DFT results

PBE0-D3(BJ) predicts that gaseous AsMe2(NHtBu) has a shortest As-C distance (centre to ligand) of 1.955 Å, a longest As-C distance (centre to ligand) of 1.969 Å, a As-N distance (centre to ligand) of 1.857 Å, an intrinsic atomic orbital charge on the central As of 0.68 e and a Bader charge on the central As of 1.11 e.